First-principles data

Formula & Symmetry & System & observed & Method & Remark & Result \\
\hline
wurtzite gallium phosphide(10$\bar{1}$0) & P6$_{3}$mc, hexagonal & film thickness 13.4 Å & GaP (zinc-blende, F-43m): surface energy 1.9 J/m² ((110) face) & revPBE & - & E$_{surf}$ 0.6 J m-2 \\
AlVTe$_{4}$ & P2/m, monoclinic & atomically thin sheet, thickness of 2 layers & - & LDA & doubtful & work function 5.1 eV \\